Simulation summary

GaAg<sub>2</sub>PdY<sub>4</sub> (R-3m, no. 166) by PBEsol => C<sub>33</sub> 136.7 GPa, C<sub>44</sub> 31.19 GPa, Poisson's ratio from the Hill-averaged bulk and shear moduli 0.321, v<sub>L</sub> (polycrystal) 4.223 km s⁻¹, transverse elastic wave velocity in the polycrystal 2.171 km s⁻¹, elastic Debye temperature θ<sub>D</sub> 257.6 K
AlCr<sub>4</sub>Nb<sub>5</sub> (P4/mmm, no. 123) by PBEsol => C<sub>33</sub> 274.8 GPa, C<sub>44</sub> 39.33 GPa, Poisson's ratio from the Hill-averaged bulk and shear moduli 0.376, v<sub>L</sub> (polycrystal) 5.883 km s⁻¹, transverse elastic wave velocity in the polycrystal 2.627 km s⁻¹, elastic Debye temperature θ<sub>D</sub> 359.4 K
SnTi<sub>2</sub>Mg (P4/mmm, no. 123) by HISS => C<sub>33</sub> 154.9 GPa, C<sub>44</sub> 93.84 GPa, Poisson's ratio from the Hill-averaged bulk and shear moduli 0.220
ordered Mg<sub>0.2</sub>Cd<sub>0.8</sub>S<sub>0.6</sub>Te<sub>0.4</sub> (I-4m2, no. 119) by PBEsol => C<sub>33</sub> 59.30 GPa, C<sub>44</sub> 19.01 GPa, Poisson's ratio from the Hill-averaged bulk and shear moduli 0.368, v<sub>L</sub> (polycrystal) 3.787 km s⁻¹, transverse elastic wave velocity in the polycrystal 1.731 km s⁻¹, elastic Debye temperature θ<sub>D</sub> 191.3 K
MgS<sub>2</sub>C<sub>2</sub>O<sub>6</sub>F<sub>6</sub> (R-3, no. 148) by rVV10 => C<sub>33</sub> 37.11 GPa, C<sub>44</sub> 7.94 GPa, Poisson's ratio from the Hill-averaged bulk and shear moduli 0.191
LaAuAgGe2 (I-4m2) by PBEsol => C<sub>33</sub> 153.6 GPa, C<sub>44</sub> 57.57 GPa, Poisson's ratio from the Hill-averaged bulk and shear moduli 0.299
Mg4La5Al (P4/mmm) by PBEsol => C<sub>33</sub> 49.02 GPa, C<sub>44</sub> 39.99 GPa, Poisson's ratio from the Hill-averaged bulk and shear moduli 0.267
Mo<sub>6</sub>Nb<sub>2</sub>CN<sub>7</sub> (P3m1, no. 156) by PBEsol => C<sub>33</sub> 813.8 GPa, C<sub>44</sub> 262.3 GPa, Poisson's ratio from the Hill-averaged bulk and shear moduli 0.226